DFT results

1. InBN2 [R3m]: DFT-PBEsol (remark: doubtful) static k value 31.7